{"compound": "Ti in place of Si at the (101) twin boundary in C54-phase TiSi2", "system": "1.24 solute atoms per nm², with a the shortest axis and c the longest", "method": "DFT-r2SCAN", "minimum Ti-Si distance [Å]": 2.53, "shortest Ti–Ti interatomic distance [Å]": 2.68, "Bader charge of the Ti solute [e]": 0.97, "solute-induced expansion normal to the boundary (relative to the clean boundary) [Å]": 0.06}